{"formula": "ZnMn2O4", "sg": "I41/amd", "xc": "r2SCAN+U", "per-atom electron population of the occupied Zn(3d) states": 9.9, "DOS-weighted average of E − E_VBM over occupied Zn 3d states [eV]": -5.29, "per-atom electron population of the occupied Mn(3d) states": 4.9, "DOS-weighted average of E − E_VBM over occupied Mn 3d states [eV]": -3.71, "per-atom electron population of the occupied O(2p) states": 5.2, "DOS-weighted average of E − E_VBM over occupied O 2p states [eV]": -3.79}